Computed values

At the HSE12 level, a (11-20)-cut slab of Pt₂NiAg (film thickness ~8 Å) shows a theoretical E_gap of 0.00 eV.